DFT results

Cu(111) surface carrying 4.6 adsorbed bromine atoms per nm², with no termination before adsorption, reaction 1/2 Br2(g) → Br(surface), cell area 0.66 nm² | RPBE//r²SCAN+rVV10 (remark: r2SCAN+rVV10 missed its lab check) | mean ΔE<sub>rxn</sub> from zero up to this coverage: -1.35 eV | average reaction energy from 1.5 per nm² to this coverage: -1.36 eV
initially bare Al(111), after adsorbing 1.2 Br per nm², reaction Br(g) → Br(surface), 0.83 nm² cell | r²SCAN+rVV10 (remark: this method missed its lab check) | mean ΔE<sub>rxn</sub> from zero up to this coverage: -3.06 eV